First-principles data

LDA run on Hf-Fe compound HfFe₅ (F4̄3m, cubic), biaxially strained by +2% in the (001) plane, cell otherwise fixed finished: DOS near EF (about ±0.2 eV) = 1.090 states/eV per atom, spin polarisation in the vicinity of the Fermi level = -25.92 %, highest spin moment of any atom = 2.745 μB, magnetocrystalline anisotropy K per atom (K > 0 for an easy axis) = -0.010 meV atom⁻¹, magneto-crystalline anisotropy energy (MAE) per volume (positive values favour an easy axis) = -0.134 MJ/m³, M_orb for the most magnetic atomic species = 0.065 μB